First-principles data

- V_N carrying 2 extra H atoms near the Si₃N₄/Si(001) heterointerface, a-Si₃N₄ side of interface 1, d = 2.1 Å: DFT-r2SCAN (remark: one site in one model; the defect moves or rebonds away from this site; includes a wider rearrangement of the stack; not checked against measurements) binding energy (positive if bound) relative to 2 separate atoms of interstitial H 4.3 Å into the amorphous Si3N4 (Fermi level at the VBM of Si) -0.05 eV, binding energy (positive if bound) relative to 2 separate atoms of interstitial H 4.3 Å into the amorphous Si3N4 (Fermi level at mid-gap of Si) 1.46 eV, binding energy (positive if bound) relative to 2 separate atoms of interstitial H 4.3 Å into the amorphous Si3N4 (Fermi level at the CBM of Si) 2.98 eV